DFT results

## Ta4V3Rh (P4/mmm), tungsten on the tantalum site, 1 in every 16 substituted
PBEsol results
substitution energy E_sub: 0.1 eV

## Pd3In7 (Im-3m), Na substituting for In (7-fold site), 1 in 28
LDA results
remark: doubtful
density of states N(E) averaged over approximately E_F ± 0.4 eV: 0.279 states/eV per atom

## Ru2CuO6 (P4_2/mnm)
r2SCAN results
E_form: -1.0 eV per atom

## In5GaSe6 (P3m1), Si substituting for In (site 2 of 5), 1 in 20
BEEF-vdW results
substitution energy E_sub: 1.6 eV

## ordered In0.5Al0.5Se (P-1), (110)-oriented surface, slab thickness = 14.1 Å
HISS results
conduction band minimum below the vacuum level: 3.8 eV

## ilmenite-type nickel titanium trioxide, vanadium on the titanium site, 1 in every 8 substituted
PBEsol results
remark: not the ground state
computed maximum gap around the Fermi energy: 0.460 eV
computed energy separation between the highest filled and lowest empty states: 0.000 eV

## BaMg2AgZn (I4mm), (100)-oriented surface, slab thickness = 6.8 Å
PBEsol results
remark: doubtful
density of states N(E) averaged over approximately E_F ± 0.2 eV: 0.772 states/eV per atom

## Cu2GaAlTe4 (I-42m), lithium on the copper site, 1 in every 8 substituted
r2SCAN results
lattice parameter a: 6.048 angstrom
c: 12.09 angstrom
average of the 4 shortest interatomic distances from the doping site: 2.662 angstrom
ΔV_atom/V_atom: 0.863 %

## Mg3Rh3In (R-3m), iridium on the rhodium site, 1 in every 12 substituted
MACE-MPA-0 (machine-learned potential) results
substitution energy E_sub: 0.4 eV

## La2AuCu4Sn3 (C222), iron on the copper site (site 1 of 3), 1 in every 12 substituted
PBEsol results
density of states N(E) averaged over approximately E_F ± 0.4 eV: 0.517 states/eV per atom
spin polarization P close to the Fermi level: -7.82 %
net spin magnetisation per cell: 2.345 Bohr magnetons
maximum spin magnetic moment on a single atom: 2.263 Bohr magnetons

## Fe7Ni (R-3m)
r2SCAN+rVV10 results
density of states N(E) averaged over approximately E_F ± 0.4 eV: 0.567 states/eV per atom
spin polarization P close to the Fermi level: -51.25 %
maximum spin magnetic moment on a single atom: 2.959 Bohr magnetons

## ilmenite magnesium titanium trioxide, cadmium on the magnesium site, 1 in every 8 substituted
HSE06 results
computed maximum gap around the Fermi energy: 5.078 eV
computed energy separation between the highest filled and lowest empty states: 5.078 eV
experiment: undoped MgTiO3 (R-3): band gap 3.7 eV (298 K)